With TM, we obtain for platinum digermanide (space group Fm-3m) an enthalpy of formation of -0.3 eV atom⁻¹. With SevenNet-l3i5 (machine-learned potential), we obtain for Mg2CuPt3Zn6 (space group Imm2) an enthalpy of formation of -0.5 eV atom⁻¹.